First-principles data

## GeSiN2O [Cm], (001) in-plane biaxial strain of -1.5%
PET-OMat-S (machine-learned potential) results
lowest zone-center optical phonon frequency (negative if imaginary): 201.5 cm-1